According to PBEsol, a neutral Cu interstitial in Cs₂SbSnH in P1̄, No. 2 (supercell of 30 atoms) (remark: doubtful) has a calculated max. energy gap near EF of 0.212 eV.
According to LDA, the (110) surface of Fe4Pt3Ni in P4/mmm (3.8 Å film) (remark: doubtful: it includes the strain energy of another functional's geometry) has a surface energy per unit area of 2.97 J/m2.